## monoclinic Pt2 S1 Se3 in P2_1/m, freestanding sheet, 2 layers
HSE06+D3(BJ) results
remark: doubtful: this k-mesh is coarse for a metal
EA: 4.49 eV

## 1T-TiS2 in P-3m1, freestanding sheet, 1 layer
r²SCAN+D3(BJ) results
EA: 5.75 eV

## orthorhombic Ba1 O3 Sr2 (100) in Immm, 3.7 Å film
HISS results
EA: 0.89 eV

## Sn2SSe3 in Cm, sheet, 2 layers
HSE06+D3 results
remark: doubtful
EA: 4.98 eV

## Hf1 Pt2 S3 Se3, tellurium-for-sulfur substitution (Te_S) (site 2 of 3) in a sheet, 1 in 9
LDA results
EA: 4.83 eV

## rhombohedral Al2 Ga3 P1 Sb4 (11-20) in R3m, 4.2 Å film
HSE06 results
EA: 3.59 eV

## tetragonal Ni1 O2 Rb3 (100) in P4_2/mnm, 9.3 Å film
HSE06 results
remark: doubtful
EA: 1.21 eV

## tetragonal Na1 O4 Re1 (101) in I4_1/a, 9.8 Å film
r²SCAN results
EA: 3.35 eV

## Pd3V2S8 in P-3m1, sheet, 2 layers
vdW-DF results
EA: 5.27 eV

## orthorhombic Br3 Cl1 Mg1 Rb2 (100) in Immm, 7.5 Å film
PBEsol results
EA: 2.11 eV

## monoclinic Cu1 S4 Sr1 Ta1 (010) in P2_1/m, 8.3 Å film
PBEsol results
EA: 3.74 eV

## Sr2ScSbO6, (010) film, about 11 Å thick
HSE06 results
EA: 3.27 eV

## ZrSn2PtSe8 in C2, sheet, 2 layers
r²SCAN results
EA: 5.03 eV

## monoclinic Al2 Ga1 N3 (100) in C2/m, 12.3 Å film
r²SCAN results
EA: 2.37 eV

## GaAl2PSb2 in Imm2, (100) surface, 6.3 Å film
MS1 results
EA: 4.84 eV

## monoclinic H1 Lu1 O1 Se1 (100) in P2_1/m, 10.1 Å film
optPBE-vdW results
EA: 3.01 eV

## tetragonal HfO2 (101), 11.7 Å film
HSE06 results
EA: 1.81 eV
experiment: HfO2 (phase not stated): electron affinity 2.7 eV

## orthorhombic Al1 In2 Sb3 (010) in Imm2, 20.3 Å film
HSE06@PBE results
EA: 3.69 eV

## CdSnHg2Se4 in Pmn21, (110) surface, 11.4 Å film
HSE12s results
EA: 3.69 eV

## tetragonal Ag1 F1 Pb1 Se1 (100) in P4/nmm, 8.2 Å film
LDA results
EA: 3.87 eV

## monoclinic Al3 As3 Ga3 P1 Sb2 (010) in Cm, 18.4 Å film
PBEsol+D3 results
EA: 4.09 eV

## trigonal Hf3 S5 Te1 in P31m, freestanding sheet, 4 layers
r²SCAN results
remark: doubtful
EA: 4.96 eV

## monoclinic Ba2 Bi1 O6 Sb1 (010) in C2/m, 6.0 Å film
HSE06 results
EA: 2.36 eV

## AuRhO2 in P63/mmc, (10-10) surface, 10.6 Å film
r²SCAN+D3(BJ) results
EA: 4.84 eV